With detailed balance with unit sticking on RPBE//rev-vdW-DF2, we obtain for Al(CH₃O)(CH₃)₂ adsorbed on the (110) facet of Al₃Ta with Al as the terminating layer (remark: the same calculation in rev-vdW-DF2 missed its lab check on binding energies) a log10 of the desorption rate constant in s⁻¹ (200 °C) of 9.0, a log10 of the desorption rate constant in s⁻¹ (300 °C) of 10.7 and a log10 of the desorption rate constant in s⁻¹ (400 °C) of 11.9. With r2SCAN+rVV10, we obtain for a surface Ru atom (bonded to 9 Ru, and to Ti and Br of the adsorbate; level with the adsorbate-free surface's top heavy atom; one of 4 alike) beside intact adsorbed TiBr4 on pristine Ru(0001) (θ = 0.99 nm⁻²) (remark: partly dissociated, with a bond stretched by over 18%) a shortest bond length Ru-Ru of 2.58 Å, a longest bond length Ru-Ru of 2.82 Å, a bond length Ru-Ti (to the adsorbate) of 2.39 Å and a bond length Ru-Br (to the adsorbate) of 2.63 Å. With r2SCAN+rVV10, we obtain for the band of the antisymmetric deformation of SiH3 bonded to Ge (4 modes per cell) at the reacting site after the step Si2H6(g) → SiH3* + SiH3* (at neighbouring atoms of two dimers in one row (bare Ge and bare Ge)) on otherwise H-passivated Si(001)-(2×1) surface (2.4 nm² per periodic cell) (remark: not checked against measurements; this method's intensities are noisy on Si and Ge, and weak ones by twofold or more; the product may have lower forms) an infrared intensity (per cell, field normal to the surface) of 6.9 km/mol. With RPBE, we obtain for the asymmetric 41.0° grain boundary (1 -11 7)/(3 -3 1) (Σ57) in fcc Cu (remark: not checked against measurements; a lower structure may exist) a grain boundary energy of 0.8 J/m². Calculations on the reaction [C4H9S]* + Hf(NEtMe)4 → NEtMe* + [C4H9S]Hf(NEtMe)3 (Hf(NEtMe)4 = tetrakis(ethylmethylamido)hafnium) at a full inhibitor layer of butanethiol (bound by BuSH + OH* → C4H9S* + H2O; 3.3 per nm²), less one molecule per cell, on a-HfO₂ (6.7 OH/nm²) (in-plane cell area 1.19 nm², pressure of the gas 10 Pa) with transition-state theory on HSE06-D3(BJ)//r2SCAN+rVV10 (remark: not checked against measurements; an unconfirmed saddle; one patch of a glass that a learned potential made; with estimated vibrations) yield a log10 of the rate constant of the reaction from the adsorbed state in s⁻¹ (250 °C) of -4.4. Calculations on polar orthorhombic (Pca21) ZrO2 with Er on 12.5% of the cation sites and compensating vacancies on 3.12% of the O sites (stress-free, one quasi-random Zr28Er4O62 cell, single domain, axis 1 the long one and 3 along the polarization as counted from fluorite) with LDA (remark: not checked against measurements; a more distorted form of the stress-free polar phase is lower) yield an elastic constant C44 of 69 GPa, an elastic constant C55 of 70 GPa and an elastic constant C66 of 102 GPa. Calculations on a substitutional chlorine impurity (Cl_O) in low-density (5.53 g cm⁻³) amorphous InGaZnO₄ (Fermi level at the conduction band edge, reference states ½Cl₂ and ½O₂, oxygen site with original nearest neighbors Ga (1.87 Å) and In (2.11, 2.24, 2.42 Å)) with HSE06 (remark: a learned potential made the glass; not checked against measurements; one site in one model) yield a formation energy (charge -1) of 3.58 eV. With scalar-relativistic r2SCAN, we obtain for a neutral Sr atom interacting with a neutral Tl atom in vacuum (lowest state found, V(r)/(Z_1Z_2e²/4πε_0r)) (remark: not checked against measurements; lacks spin-orbit coupling, which matters here) a screening function (1.8 Å apart) of 0.000555, a screening function (2 Å apart) of 0.000302, a screening function (2.2 Å apart) of 0.000150, a screening function (2.4 Å apart) of 5.96e-05, a screening function (2.6 Å apart) of 8.11e-06 and a screening function (2.8 Å apart) of -1.75e-05. With CCSD(T)//ωB97X-D3(BJ), we obtain for the gas-phase electron-impact dissociative ionization PbF + e⁻ → Pb⁺ + F + 2e⁻ (remark: not checked against measurements) a thermochemical threshold energy at 0 K of 11.10 eV. With RPBE, we obtain for diffusion of self-interstitial Al in the plane of the Σ3 (112)/[1-10] symmetric tilt GB in IrAl (CsCl prototype) (remark: not checked against measurements) a migration barrier (along [1-10]) of 0.91 eV. With r2SCAN+rVV10, we obtain for a gain peak (mostly the O-H stretch of OH bonded to Ru and Si) in the infrared difference spectrum (after less before, reacting groups only, field normal to the surface, 20 cm-1 line width) of the step O-H* + RuCp2 → O-Ru(C5H5)* + CpH on low-cristobalite SiO₂(101) (single-silanol coverage: 4.9 nm⁻²) (1.6 nm² per periodic cell) (remark: not checked against measurements; the product may have lower forms) an infrared intensity gained (per cell, as that of one line of the same height) of 6.3 km/mol. With PBE0-D3(BJ)//ωB97X-D3(BJ), we obtain for the gas-phase electron-impact dissociative ionization e + NI₃ → NI₂⁺ + I + 2e (remark: not checked against measurements; a ground state's spin is unsure) a thermochemical threshold energy at 0 K of 9.72 eV. Calculations on a T-phase (P4mm) PbTiO₃ (001) layer between two grounded Pt (001) contacts (13 cation planes thick, ending in PbO, fcc Pt strained to fit the film, abrupt single-domain model, at the interface that the polarization points toward) with r2SCAN+rVV10 (remark: not checked against measurements) yield a distance from the film's outermost cations to the electrode's first plane of 2.68 Å, a buckling of the electrode's first plane of 0.05 Å, a Bader charge of the nearer half of the electrode of -2.08 e/nm², a mean Bader charge of the film's outermost O of -1.16 e and a greatest height of the film's O beyond its outermost cations of -0.46 Å. Calculations on the surface reaction Mo(HF)(NH)F(ads) → Mo(NH)F(ads) + HF(ads) on Mo/N-terminated β-Mo₂N(001) with harmonic transition-state theory on RPBE//rev-vdW-DF2 yield a log10 of the forward rate constant in s⁻¹ (200 °C) of 12.3, a log10 of the forward rate constant in s⁻¹ (300 °C) of 12.5, a log10 of the forward rate constant in s⁻¹ (400 °C) of 12.6 and a log10 of the backward rate constant in s⁻¹ (300 °C, per site at unit coverages) of 12.3. Calculations on the aqueous cleavage of the Si-H bond of Si(AsH2)(SiH3)(OH)-H (a cluster model of silicon with arsenic) by OH⁻ (associative attack at 1 molar etchant, with 3 more water molecules included explicitly) with ωB97M-V/SMD//B3LYP-D4 (remark: this method missed its lab check) yield a Gibbs energy barrier at 25 °C (largest rise from the reactants or any minimum reached first) of 57.2 kJ/mol, a log10 of the Eyring rate per bond in s⁻¹ (25 °C, 1 mol/L of etchant) of 2.8 and a log10 of the second-order Eyring rate constant per bond in L mol⁻¹ s⁻¹ (25 °C, dilute limit) of 5.0. With rev-vdW-DF2//r2SCAN+rVV10, we obtain for the reaction Hf(NMe2)4 → Hf(NMe2)3* + NMe2* (dissociative adsorption) on bare Pt(111) (1.07 nm² cell) (remark: not checked against measurements; its electronic state is in doubt) an adsorption energy before reaction (negative if bound) of -3.49 eV, a reaction energy (from the separated reactants to the product) of -2.62 eV and a reaction energy (from the separated reactants to the product, at the best site found) of -3.07 eV. With HSE06, we obtain for Zr incorporated on the Li sublattice in LiNbO3-type LiTaO₃ (remark: a further charge may be stable) a highest stable charge of 3 e and a lowest stable charge of 0.00 e. With r2SCAN ΔSCF, we obtain for Al incorporated on the Ti sublattice in rutile (TiO₂) (charge -1, atom: O with 1 Al at 1.91 Å and 2 Ti at 1.92 to 1.94 Å, 1.9 Å from the defect) (remark: such values missed their lab check) a core-level O 1s binding-energy shift (relative to the perfect crystal) of -0.01 eV, an initial-state part of the O 1s shift (relative to the perfect crystal) of -0.24 eV and a final-state (screening) part of the O 1s shift (relative to the perfect crystal) of 0.23 eV. With binary-encounter-Bethe (BEB) theory on Hartree-Fock orbitals with an ωB97M-V threshold, we obtain for gaseous W(CO)5(CNMe) (name: pentacarbonyl(methyl isocyanide)tungsten) (remark: not checked against measurements; its ionization threshold is unsure; Hartree-Fock's electronic state may differ from DFT's) an electron-impact ionization rate coefficient (Maxwellian electrons, kT = 2 eV) of 1.6e-15 m³/s, an electron-impact ionization rate coefficient (Maxwellian electrons, kT = 3 eV) of 8e-15 m³/s, an electron-impact ionization rate coefficient (Maxwellian electrons, kT = 5 eV) of 3.7e-14 m³/s and an electron-impact ionization rate coefficient (Maxwellian electrons, kT = 10 eV) of 1.7e-13 m³/s. Calculations on the ligand transfer F* + AlCl(CH3)2 → CH3* + AlFCl(CH3), which hands CH3 to a top Al atom (originally bonded to 3 O and 3 F) on fluorinated alpha-Al₂O₃(0001), 15.3 F/nm² (1.37 nm² slab cell) with r2SCAN+rVV10 yield a zero-point correction to the activation barrier (from the adsorbed state) of 0.01 eV, a zero-point correction to the transition-state energy (relative to the separated reactants) of 0.04 eV and a zero-point correction to the adsorption energy before reaction of 0.03 eV. Calculations on interstitial B at the coincidence interface of B20 CoSi(001) with O-terminated α-quartz SiO2(0001) (one impurity atom per 1.54 nm², near-coincidence match of 8:7 surface cells, in-plane rotation 0°, misfit accommodated by straining SiO₂ 2.9% and 1.8%) with r²SCAN (remark: not checked against measurements; an idealized interface, with no sites tried inside the SiO2; the partner has distorted; the host has moments that may be an artifact; the interface was relaxed in a higher electronic state; the conductor would break within itself first; the fracture surfaces are metastable; the bare oxygen-rich face may have a lower form) yield a free-surface segregation energy from an interstitial site in bulk CoSi (negative if bound) (solute on the CoSi fracture surface) of -3.20 eV. Calculations on non-defect Si-O bond near the interface of a-InGaZnO₄ covered by a-SiO₂ (0.1 Å into the amorphous InGaZnO4 from interface 2, total charge 0, reaction: Si-O + H2 → Si-H + H-O) with r²SCAN (remark: one path at one site in one model; an end point may not be fully relaxed; more than one step, with one saddle converged; not checked against measurements) yield an energy of the transition state relative to the neutral site alone and H2 in the gas of 2.06 eV. With PBEsol on r2SCAN geometries, we obtain for Ru on Rh's site in Rh (Fm-3m) (remark: not checked against measurements) a solution energy (against bulk Ru) of 0.04 eV. Calculations on one impact of a neutral 25 eV He atom on bare W(100) (incident along the normal, on a line that passes 1.27 Å from W at the top and 1.01 Å from W 1.5 Å below the top, slab at 0 K, depths below the host's highest atom, negative above it) with r2SCAN molecular dynamics (remark: one trajectory, not a mean) yield a kinetic energy of the slab (at 12.4 fs) of 0.18 eV, a kinetic energy of the slab (at 13.7 fs) of 0.74 eV, a kinetic energy of the slab (at 19 fs) of 3.08 eV, a kinetic energy of the slab (at 23.5 fs) of 3.39 eV, a kinetic energy of the slab (at 27.6 fs) of 3.18 eV and a kinetic energy of the slab (at 31.7 fs) of 2.90 eV.